| formula | system | method | remark | result |
|---|---|---|---|---|
| non-crystalline InGaZnO4 | H atom (neighbours Zn at 1.71 Å (which has 3 O), Zn at 2.00 Å (5 O); nearest O at 2.22 and 2.42 Å) with the most spin in its sphere at interstitial H (charge 0; as H on metal; nearest metals Zn at 1.7 Å, Zn at 2.0 Å, Ga at 2.7 Å, Zn at 2.9 Å and In at 3.2 Å) | LAK on r²SCAN geometries | a learned potential made the glass; this form is never the stable one in HSE06 | integrated s spin density within the atom's PAW sphere 0.229 electrons |
| amorphous Ga-Zn mixed oxide with a molar Ga-to-Zn ratio of 1:5 | O atom (neighbours Zn at 1.98 Å (which has 4 O), Zn at 2.04 Å (3 O), Zn at 2.06 Å (4 O), Zn at 2.09 Å (4 O); 3.1 Å from the defect) at an O vacancy holding one H (charge 0; as H on metal; the missing O was bonded to 2 Ga and 1 Zn; nearest metals Ga at 1.9 Å, Ga at 2.0 Å, Ga at 2.5 Å, Zn at 2.5 Å and Zn at 3.1 Å) | HSE06 on r²SCAN geometries | a learned potential made the glass; this form is never the stable one in HSE06 | integrated s spin density within the atom's PAW sphere 0.011 electrons; p-orbital spin population in the atom's PAW sphere 0.131 electrons |
| amorphous Ga-Zn mixed oxide with a molar Ga-to-Zn ratio of 1:1 | Ga atom (neighbours O at 1.83, 1.93, 1.98, 2.13 and 2.16 Å; nearest metal Ga at 2.99 Å; 3.9 Å from the defect) at an O vacancy (charge +1; the missing O was bonded to 2 Ga and 2 Zn; nearest metals Ga at 1.8 Å, Ga at 1.8 Å, Zn at 2.3 Å, Zn at 2.4 Å and Zn at 3.5 Å) | HSE06 on r²SCAN geometries | a learned potential made the glass; this form is never the stable one in HSE06 | integrated s spin density within the atom's PAW sphere 0.006 electrons; p-orbital spin population in the atom's PAW sphere 0.004 electrons; nd↑ − nd↓ in the atom's PAW sphere 0.000 electrons |
| non-crystalline Ga2O3 | Ga atom (neighbours O at 1.88, 1.92 and 1.93 Å; nearest metal Ga at 3.06 Å; 1.87 Å from the defect) with the most spin in its sphere at an O vacancy (charge +1; the missing O was bonded to 3 Ga; nearest metals Ga at 1.9 Å, Ga at 2.4 Å, Ga at 3.0 Å, Ga at 3.2 Å and Ga at 3.7 Å) | HSE06 on r²SCAN geometries | a learned potential made the glass; this form is never the stable one in HSE06 | integrated s spin density within the atom's PAW sphere 0.205 electrons; p-orbital spin population in the atom's PAW sphere 0.130 electrons; nd↑ − nd↓ in the atom's PAW sphere 0.002 electrons |
| amorphous InGaZnO_x (In/Ga/Zn molar ratio 1/2/1) | Ga atom (neighbours O at 1.83, 1.83, 1.88 and 1.89 Å; nearest metal In at 2.99 Å; 4.7 Å from the defect) at an O vacancy (charge +1; the missing O was bonded to 1 In and 2 Ga; nearest metals Ga at 1.7 Å, In at 2.7 Å, Ga at 2.9 Å, Ga at 3.0 Å and Zn at 3.1 Å) | LAK on r²SCAN geometries | a learned potential made the glass; this form is never the stable one in HSE06 | integrated s spin density within the atom's PAW sphere 0.003 electrons; p-orbital spin population in the atom's PAW sphere 0.003 electrons; nd↑ − nd↓ in the atom's PAW sphere 0.001 electrons |